Computed values

Task: estimate the r2SCAN meta-GGA result for the (010) surface plane of Ta5Sn [Cmmm] (20.5 Å thin film).
Answer: surface energy 3.12 J/m^2

Q: What does PET-OMat-S (machine-learned potential) give for the (11-20) surface plane of La6RhCo2 [P-31m] (10.4 Å thin film)?
A: The surface energy is 0.67 J/m^2.

Task: estimate the AM05 result for the (010) surface of K2PdS2 [Cmc21] (22.9 Å film) (remark: doubtful: it includes the strain energy of another functional's geometry).
Answer: surface energy 0.54 J/m^2

Q: What does PET-OMAD-S (machine-learned potential) give for the (10-11) surface plane of Pt2Au3 [R-3m] (4.9 Å thin film)?
A: The surface energy is 1.37 J/m^2.

Q: What does DFT (PBEsol) give for the (101) surface plane of RuNi2Al3 [P4/mmm] (8.4 Å thin film)?
A: The surface energy is 2.64 J/m^2.

Task: estimate the r2SCAN+SOC result for the (010) surface of RbKN4 [C2/m] (4.4 Å film) (remark: doubtful: it includes the strain energy of another functional's geometry).
Answer: surface energy 0.31 J/m^2

Q: What does HSE06 hybrid DFT give for the (10-10) surface plane of ScV2B6 [P6/mmm] (18.1 Å thin film) (remark: doubtful: it includes the strain energy of another functional's geometry)?
A: The surface energy is 4.17 J/m^2.

Task: estimate the DFT (PBEsol) result for the (100) surface plane of CaPdPtGe2 [P4/nmm] (6.5 Å thin film).
Answer: surface energy 1.09 J/m^2

Task: estimate the vdW-DF3-opt1 result for the (110) surface plane of Pd5Ag2 [C2/c] (9.0 Å thin film) (remark: doubtful: it includes the strain energy of another functional's geometry).
Answer: surface energy 1.82 J/m^2

Task: estimate the r2SCAN meta-GGA result for the (010) surface plane of PbHfO3 [P2_1/m] (6.9 Å thin film).
Answer: surface energy 0.87 J/m^2

Q: What does PET-OMat-S (machine-learned potential) give for the (11-20) surface of SrHgPb [P63mc] (10.0 Å film)?
A: The surface energy is 0.49 J/m^2.

Q: What does r2SCAN meta-GGA give for the (11-20) surface of PtCu3 [R-3m] (5.3 Å film)?
A: The surface energy is 1.87 J/m^2.

Q: What does r2SCAN meta-GGA give for the (100) surface plane of SrMgPtGa2 [Imm2] (6.5 Å thin film)?
A: The surface energy is 1.00 J/m^2.

Q: What does r2SCAN meta-GGA give for the (100) surface plane of MgZnTe2 [Pnma] (11.2 Å thin film)?
A: The surface energy is 0.28 J/m^2.

Task: estimate the r2SCAN+rVV10 result for the (110) surface of YAl [Pm-3m] (10.1 Å film).
Answer: surface energy 1.27 J/m^2

Q: What does r2SCAN meta-GGA give for the (100) surface plane of Ti2Al3 [I4/mmm] (8.3 Å thin film)?
A: The surface energy is 1.65 J/m^2.

Experiment gives Ni (Fm-3m) a mean surface energy of 2.28 J/m².
Q: What does DFT (PBEsol) give for the (10-11) surface plane of hexagonal close-packed Ni (9.4 Å thin film)?
A: The surface energy is 2.42 J/m^2.

Q: What does HSE06 hybrid DFT give for the (001) surface of HfS2 [Fd-3m] (5.1 Å film)?
A: The surface energy is 0.54 J/m^2.

Measurements on Sn (I41/amd) find a mean surface energy of 0.685 J/m² (at the melting point).
Q: What does rVV10 give for the (11-20) surface of hcp Sn [P63/mmc] (11.8 Å film) (remark: doubtful: it includes the strain energy of another functional's geometry)?
A: The surface energy is 0.56 J/m^2.

Task: estimate the TM result for the (100) surface plane of KLiS [P4/nmm] (4.3 Å thin film) (remark: doubtful: it includes the strain energy of another functional's geometry).
Answer: surface energy 0.44 J/m^2

Task: estimate the r2SCAN meta-GGA result for the (010) surface plane of La6PSb5 [C2/m] (13.5 Å thin film).
Answer: surface energy 0.97 J/m^2

Task: estimate the r2SCAN+SOC result for the (100) surface of SrMg2PtIn [I4mm] (13.1 Å film) (remark: doubtful: it includes the strain energy of another functional's geometry).
Answer: surface energy 0.84 J/m^2

Q: What does r2SCAN meta-GGA give for the (100) surface plane of Cu2Ru3O8 [C2/m] (9.4 Å thin film)?
A: The surface energy is 0.41 J/m^2.

Task: estimate the HISS result for the (11-20) surface plane of Ni2CuAl4 [R-3m] (10.1 Å thin film) (remark: doubtful: it includes the strain energy of another functional's geometry).
Answer: surface energy 1.63 J/m^2